First-principles data

1. otherwise hydrogen-saturated 2×1 silicon (001) surface, band of the Ge-Si stretch of SiH3 bonded to Ge (one mode per cell) at the reacting site after the step SiH3Cl(g) → SiH3* + Cl* (at neighbouring atoms of two dimers in one row (bare Ge and bare Ge)), supercell cross-section 2.4 nm²: PBEsol (remark: not checked against measurements; the product may have lower forms; rough, from few k-points) infrared band strength per cell, summed over the two in-plane axes 0.8 km/mol
2. α-cristobalite SiO2(101) with 4.9 single silanols per nm², band of the O-H stretch of weakly hydrogen-bonded OH bonded to Hf and Si (mixed with the O-H stretch of weakly hydrogen-bonded OH bonded to Si; one mode per cell) at the reacting site after the step O-HfBr3* + H → O-HfBr2* + HBr (earlier: HfBr4 binds at O-H and loses Br as HBr), 1.6 nm² cell: r2SCAN+rVV10 (remark: not checked against measurements; the product may have lower forms) IR intensity per cell with the field normal to the surface 45 km/mol